First-principles data

Compound  Space group  Case  Theory  Remark  Result
[Fe(NH2OH)(H2O)5]2+ cation in aqueous media  -  octahedral, quintet, ligand bound by 1 O on N, protonated at amine N; ligand, in any protonation state: hydroxylamine  B3LYP-D4/C-PCM with no outer waters  -  highest harmonic wavenumber 3832 cm-1
clean (110) surface of tungsten  -  reaction HfCp(NMe2)3 → C11H22HfN3* + H* (by C-H scission; HfCp(NMe2)3 = (cyclopentadienyl)tris(dimethylamido)hafnium) at a full inhibitor layer of butanal (bound by butanal → C4H7O* + ½ H2; 4.0 per nm²), surface cell area 1.48 nm²  optB88-vdW//r2SCAN+rVV10  not checked against measurements  transition-state energy (relative to the separated reactants) 1.22 eV; activation barrier (from the adsorbed state) 2.07 eV; shift of the transition-state energy by the inhibitor (inhibited less uninhibited surface, each at its best site) 3.74 eV
β-Ga2O3  -  complex of a C-for-O substitution and a N-for-O substitution, defect charge +3, O site with CN = 3, host d(O–Ga) = 1.84–1.94 Å  r²SCAN  -  Bader charge of O (one atom 1.7 Å from the defect's centre) -1.24 e; Bader charge of Ga (one atom 2.1 Å from the defect's centre) 1.74 e; Bader charge of Ga (one atom 2.5 Å from the defect's centre) 1.87 e; Bader charge of Ga (mean over 2 atoms 2.7 Å from the defect's centre) 1.96 e; Bader charge of O (one atom 2.8 Å from the defect's centre) -1.30 e; Bader charge of Ga (one atom 3.0 Å from the defect's centre) 1.90 e
the gas-phase reaction SnH2Br2 → SnHBr2 + H  -  -  a collision-limit estimate on ωB97M-V//PBE0-D3(BJ)  not checked against measurements  log10 of an upper bound on the high-pressure rate constant in s⁻¹ (200 °C) -15.5; log10 of an upper bound on the high-pressure rate constant in s⁻¹ (300 °C) -9.9; log10 of an upper bound on the high-pressure rate constant in s⁻¹ (400 °C) -5.9
reaction Al(C2H5)3* → Al(C2H5)2* + C2H5* on Al/Ni-terminated NiAl(110) precovered with 1.8 (Cp) per nm²  -  supercell area of 1.64 nm²  rev-vdW-DF2  this method missed its lab check on clean surfaces' barriers; only an estimate, as no saddle converged  activation barrier from the adsorbed reactant 0.25 eV; energy of the transition state relative to the gas-phase reactant -0.95 eV
clean amorphous InGaZnO4  -  N atom (bonded to H and 2 C, and to Zn of the surface; donating an H bond to O) of intact adsorbed HNMe2, areal coverage of 0.86 per square nanometer  r2SCAN on r2SCAN+rVV10 geometries  one small patch, and a learned potential made the glass  Bader charge of N (ground state) -1.21 e; Bader charge of N (with the core hole, counting its charge) -1.21 e; adsorbate's gain of Bader electrons with the core hole (which overstates the charge transfer) 0.22
the reaction CH3C(O)CHCCHC* → CH2C(O)CHCCHC* + H* on Ir(111)  -  -  r2SCAN+rVV10//rev-vdW-DF2  the same calculation in rev-vdW-DF2 missed its lab check  activation barrier from the adsorbed reactant 0.67 eV
amorphous SiO2 surface bearing 4.1 OH groups per nm²  -  reaction [C5H9O2]* + HfCl4 → Cl* + [C5H9O2]HfCl3 at a full inhibitor layer of pivalic acid (bound by tBuCOOH + OH* → C5H9O2* + H2O; 2.8 per nm²), 10 Pa gas pressure, 1.45 nm² cell  transition-state theory on r2SCAN+rVV10  not checked against measurements; a higher saddle may lie on the way; one patch of a glass that a learned potential made; the slab has a lower form; with estimated vibrations  log10 of the net rate per site in s⁻¹, ignoring competing reactions (150 °C) -2.7; log10 of the net rate per site in s⁻¹, ignoring competing reactions (250 °C) -2.3; log10 of the net rate per site in s⁻¹, ignoring competing reactions (350 °C) -2.0
polar orthorhombic (Pca21) HfO2 with C on 6.25% of the cation sites  -  stress-free, one quasi-random Hf30C2O64 cell, single domain, axis 1 the long one and 3 along the polarization as counted from fluorite  r²SCAN  not checked against measurements  elastic constant C44 81 GPa; elastic constant C55 76 GPa; elastic constant C66 111 GPa
cubic Mo  #229  isotropic in-plane tensile strain, (100) orientation, out-of-plane lattice spacing optimized  r²SCAN  -  stiffness of the softest long-wavelength acoustic wave (at 8% biaxial strain) 6.9 GPa
isolated vanadium atom on a free-standing hexagonal BN monolayer with a divacancy  -  adsorption configuration, supercell of 70 atoms excluding the adatom  r2SCAN+rVV10  -  highest filled level relative to the vacuum (on the atom's side) -4.02 eV; lowest empty level relative to the vacuum (on the atom's side) -2.58 eV
(10-10) face of beta-Si3N4 bearing 4.5 NH2 and 4.5 NH species per square nanometre  -  Cl atom (bonded to Hf; one of 4 alike) of intact adsorbed HfCl4, areal coverage of 0.76 per square nanometer  r2SCAN on r2SCAN+rVV10 geometries  -  Bader charge of Cl (ground state) -0.64 e; Bader charge of Cl (with the core hole, counting its charge) 0.08 e; adsorbate's gain of Bader electrons with the core hole (which overstates the charge transfer) 0.14; range of the initial-state Cl 2p3/2 shifts over the like atoms (highest less lowest) 0.31 eV
rutile SnO2  -  complex of an In-for-Sn substitution and a H interstitial, ground-state structure at each charge state q  HSEsol  the supercell may bias an open shell's anisotropy; not checked against measurements  lowest principal value of the elastic dipole (positive if it expands the crystal) (charge +1, Fermi level at the valence band top) 1.0 eV; middle principal value of the elastic dipole (positive if it expands the crystal) (charge +1, Fermi level at the valence band top) 10.0 eV; highest principal value of the elastic dipole (positive if it expands the crystal) (charge +1, Fermi level at the valence band top) 17.0 eV
NH2⁻ + RuF2 fragmentation channel in DEA to gaseous RuF2(NH2)  -  -  B2GP-PLYP-D3(BJ)//ωB97X-D3(BJ)  not checked against measurements; a ground state's spin is unsure  thermochemical threshold energy at 0 K 1.45 eV
amorphous Si4O5N2  -  reaction Si-N + HF → Si-F + H-N of one molecule with one Si-N bond, mean over 3 typical bonds  r2SCAN+rVV10  barely checked against measurements; a learned potential made the glass; probably about 0.2 eV too low, to judge by coupled cluster on molecules; at some sites the attacked bond doesn't fully break; at some sites a higher saddle may lie on the way  transition-state energy (relative to the free gas and the empty glass) 0.87 eV; activation barrier (from the molecule's lowest state beside the bond) 1.39 eV
the Σ17 (410)[001] symmetric tilt grain boundary in rock-salt TaC  -  -  PBEsol with spin–orbit coupling + Landauer transport  the same calculation in r2SCAN missed its lab check on pure metals' clean boundaries  specific resistance 3.98 fΩ m²; mean electron reflection probability 79.7 %; Landauer conductance per area 0.2004 ×10¹⁵ S/m²
a-InGaZnO (In:Ga:Zn = 3:1:2)  -  Zn atom (bonded to 4 O at 1.90 to 2.00 Å), quenched, defect-free, sample ID 1  LAK on r2SCAN geometries  such values missed their lab check; a learned potential made the glass  quadrupole coupling C_Q of ⁶⁷Zn -20.4 MHz
the reaction Ru(CH3C(O)CHC(CH2)O)(acac)* → Ru(acac)* + CH3C(O)CHC(CH2)O* on Ru(10-11)  -  acac: acetylacetonate  r2SCAN+rVV10//rev-vdW-DF2  this method puts whole depositions too far uphill; close to its periodic image, so may depend on the cell's size  reaction energy (each species adsorbed separately) -0.37 eV
fcc Cu(001) / Al-terminated CsCl-type RuAl(001) junction  -  stacking from bottom to top, 13:10 coincidence cell, strain ≤ 1.7%, close-packed rows rotated by 15° from one crystal to the next  r²SCAN  an idealized interface  net Bader charge per area of the lower Cu -6.7 e/nm²; net Bader charge per area of the upper RuAl 6.7 e/nm²
amorphous oxide of In and Zn in the atomic ratio 1:1  -  O atom (bonded to 3 In; 3.65 Å from the defect) at an O vacancy (charge +2; the missing O was bonded to 4 In; nearest metals In at 2.1 Å, In at 2.3 Å, In at 2.6 Å, In at 2.7 Å and Zn at 3.0 Å)  r²SCAN  such values missed their lab check; a learned potential made the glass; includes a lasting rearrangement of the glass  quadrupole coupling C_Q of ¹⁷O 5.87 MHz; field-gradient asymmetry η 0.28
hexagonal lithium nickel nitride Li5Ni3N3  #189  -  r²SCAN  not checked against measurements  product ρλ of resistivity and mean free path (constant mean free path, along a) 208 ×10⁻¹⁶ Ω m²; product ρλ of resistivity and mean free path (constant mean free path, along c) 3.97 ×10⁻¹⁶ Ω m²; product ρλ of resistivity and mean free path (constant mean free path, averaged over directions) 11.5 ×10⁻¹⁶ Ω m²
a-InGaZnO (In:Ga:Zn = 2:1:1)  -  In atom (bonded to 5 O at 2.05 to 2.27 Å), quenched, defect-free, sample ID 1  r2SCAN with semicore states  such values missed their lab check, which had only other elements; a learned potential made the glass  quadrupole coupling C_Q of ¹¹⁵In -303 MHz
Hf adatom defect in free-standing monolayer h-BN  -  -  dielectric-dependent range-separated hybrid r2SCAN  a charge is only barely stable; such values missed their lab check  transition level above valence band (+2/+1) 0.05 eV; transition level relative to the vacuum level (+2/+1) -7.79 eV
pristine cobalt (0001) substrate  -  Cl atom (in Cl4Mo; bonded to Mo, and to 3 Co of the surface) of reacted MoCl5 (split into Cl4Mo (on Co) and Cl (on Co)), areal coverage of 1.19 per square nanometer  r2SCAN ΔSCF on r2SCAN+rVV10 geometries  not checked against measurements; other products may be lower  core-level Cl 2p3/2 binding-energy shift (relative to Cl bonded to H in gaseous HCl, after adding the adsorbate-free surface's work function) -3.43 eV; initial-state part of the Cl 2p3/2 shift (relative to Cl bonded to H in gaseous HCl, after adding the adsorbate-free surface's work function) 0.89 eV; final-state (screening) part of the Cl 2p3/2 shift (relative to Cl bonded to H in gaseous HCl, after adding the adsorbate-free surface's work function) -4.32 eV